First-principles data

## Mo(111) with adsorbed SiH2F2
r²SCAN+rVV10//rev-vdW-DF2 results
remark: the same calculation in rev-vdW-DF2 missed its lab check on binding energies; some starts fell apart, so it may be short-lived
adsorption free energy in the harmonic approximation at 200 °C and 10 Pa: -0.57 eV
adsorption free energy in the harmonic approximation at 300 °C and 10 Pa: -0.32 eV
adsorption free energy in the harmonic approximation at 400 °C and 10 Pa: -0.07 eV

## Ru(10-11) with adsorbed CH2NCCH
optB88-vdW//rev-vdW-DF2 results
remark: the same calculation in rev-vdW-DF2 missed its lab check on binding energies
adsorption free energy in the harmonic approximation at 200 °C and 10 Pa: -2.89 eV
adsorption free energy in the harmonic approximation at 300 °C and 10 Pa: -2.59 eV
adsorption free energy in the harmonic approximation at 400 °C and 10 Pa: -2.28 eV

## PH3/t-MoSi2(112) (Si-terminated)
r²SCAN+rVV10//rev-vdW-DF2 results
remark: the same calculation in rev-vdW-DF2 missed its lab check on binding energies
adsorption free energy in the harmonic approximation at 200 °C and 10 Pa: 0.37 eV
adsorption free energy in the harmonic approximation at 300 °C and 10 Pa: 0.59 eV
adsorption free energy in the harmonic approximation at 400 °C and 10 Pa: 0.80 eV